Simulation summary

Crystal; System; Theory; Remark; Energy relative to the polar Pca21 phase [meV per formula unit]
aluminum and vanadium co-doped Hf0.5Zr0.5O2, monoclinic P21/c polymorph, 9.38% and 9.38% of cation sites respectively; zero external stress, random alloy modelled by one Hf13Zr13Al3V3O64 SQS; r2SCAN+rVV10; not checked against measurements; -45.9
non-polar orthorhombic (Pbcn) HfO2 with S on 3.12% of the anion sites; Hf32O62S2 cell at its equilibrium lattice parameters; r2SCAN+rVV10; not checked against measurements; 31.6